Calculated properties

Sr2ZnO3 (C2/c) by r²SCAN => atomic volume 15.1 Å^3/atom
Bi₄PbS₇ (No. 12) by r²SCAN => atomic volume 26.8 Å^3/atom